{"compound": "gaseous FeH2(CO)", "system": "name: carbonyldihydridoiron", "method": "binary-encounter-Bethe (BEB) theory on Hartree-Fock orbitals with an ωB97M-V threshold", "remark": "not checked against measurements; Hartree-Fock's electronic state may differ from DFT's; a ground state's spin is unsure", "total electron impact ionisation cross-section at 70 eV [Å²]": 6.64, "total electron impact ionisation cross-section at 100 eV [Å²]": 6.60, "total electron impact ionisation cross-section at 200 eV [Å²]": 5.57, "total electron impact ionisation cross-section at 500 eV [Å²]": 3.53, "total electron impact ionisation cross-section at 1000 eV [Å²]": 2.23}
{"compound": "phosphorus-doped oxide (PSG) with 1 P per 8 Si (Si32P4O74 cell)", "system": "one CH4 molecule, at one supercell's bottleneck, with a closest H–O contact of 2.44 Å and its centre 2.82 Å from the nearest atom of the empty host", "method": "r2SCAN on r2SCAN+rVV10 geometries", "remark": "not checked against measurements; the glass is a bond-switching model; bonds of the glass change; the gas only turns or shifts at the saddle; counted from a lower form of the glass; one of the path's saddles is unconfirmed, so the barrier may be too low", "energy barrier for permeation from the gas phase to the highest saddle point on the most favourable path through the glass [eV]": 1.55, "activation energy for diffusion, from the most stable site to the top of the easiest path through the glass [eV]": 1.59}
{"compound": "Al-doped 3C-SiC (F-43m) with 3.12% of the Si sites substituted (1.5×10²¹ cm⁻³)", "system": "neutral dopants arranged periodically, fixed undoped r2SCAN cell, without spin-orbit interaction", "method": "r²SCAN", "remark": "not checked against measurements", "number of mobile holes per impurity atom": 1}
{"compound": "gaseous InCl2(OH)", "method": "PBE0-D3(BJ)", "electric dipole moment [D]": 1.34, "orbital energy of the HOMO [eV]": -9.27, "calculated HOMO-LUMO energy gap [eV]": 6.64, "zero point energy [kJ/mol]": 40.3, "standard absolute molar entropy, 298 K [J/(mol K)]": 349, "harmonic frequency of the strongest IR band [cm⁻¹]": 313}
{"compound": "an extra Ru atom in amorphous HfAl2O5", "system": "charge +4, Fermi level at mid-gap, mean over cells' lowest sites", "method": "r2SCAN+rVV10 on r2SCAN geometries", "remark": "not checked against measurements; a learned potential made the glass; the glass settled further in some cells", "formation energy with μ_Ru = E(bulk Ru) [eV]": 5.17, "dissolution energy with respect to a free Ru atom [eV]": -1.50}
{"compound": "4H-SiC", "system": "Tc-on-Si substitution, k configuration on the Si sublattice, M(q = +1) = 2 μ_B, M(q = 0) = 1 μ_B", "method": "r²SCAN", "remark": "this method missed its lab check", "(+1/0) donor level above the valence band [eV]": 1.39, "(+1/0) donor level below the conduction band [eV]": 1.22}
{"compound": "monoclinic HfO2", "space_group": "P21/c", "system": "interstitial C, net spin 0 μB at charge +4 and 1 μB at charge +3, in a metastable form at charge +4", "method": "HISS", "remark": "one charge is never the lowest (negative U); such values missed their lab check", "Franck–Condon energy EFC in final charge state +4, from the ground-state geometry of initial charge state +3 [eV]": 2.40, "mean number of phonons emitted (Huang–Rhys factor) on relaxing in charge state +4 from the charge +3 geometry": 55, "effective harmonic phonon energy of the q = +4 potential energy curve in the +4/+3 configuration coordinate diagram [meV]": 41, "Franck–Condon energy EFC in final charge state +3, from the ground-state geometry of initial charge state +4 [eV]": 2.21, "mean number of phonons emitted (Huang–Rhys factor) on relaxing in charge state +3 from the charge +4 geometry": 43, "effective harmonic phonon energy of the q = +3 potential energy curve in the +4/+3 configuration coordinate diagram [meV]": 48}
{"compound": "bare Ru(0001)", "system": "reaction HfCp(NMe2)3 → Hf(C5H5)(NMe2)2* + NMe2* (HfCp(NMe2)3 = (cyclopentadienyl)tris(dimethylamido)hafnium) at a full inhibitor layer of trimethylamine (bound by NMe3 → C3H8N* + ½ H2; 3.2 per nm²), 1.57 nm² cell", "method": "rev-vdW-DF2//r2SCAN+rVV10", "remark": "not checked against measurements; from a constrained structure, not a true saddle; the inhibitors move aside, over an unknown barrier", "transition-state level, with the zero of energy at the separated reactants [eV]": 2.02, "activation energy Ea referenced to the adsorbed state [eV]": 2.73, "change in transition-state energy on inhibition, inhibited minus uninhibited, most favourable site on each surface [eV]": 3.80}